r²SCAN predicts that TiFeCo2 (space group P4/mmm) has an unscreened Drude plasma frequency ħω_p of 4.16 eV, a smallest principal Drude plasma energy ħω_p of 3.88 eV, a lowest-energy plasmon of 15.97 eV, a solar absorptance αs (opaque) of 45 %, a fraction of daylight transmitted by a 10-nm-thick film of 15 % and an energy width ΔE of the hyperbolic window of 0.00 eV. r²SCAN predicts that tetragonal Au4TiZr (space group P4/mmm, tetragonal) has an unscreened Drude plasma frequency ħω_p of 2.40 eV, a smallest principal Drude plasma energy ħω_p of 1.62 eV, a lowest-energy plasmon of 10.82 eV, a solar absorptance αs (opaque) of 49 %, a fraction of daylight transmitted by a 10-nm-thick film of 22 % and an energy width ΔE of the hyperbolic window of 0.00 eV.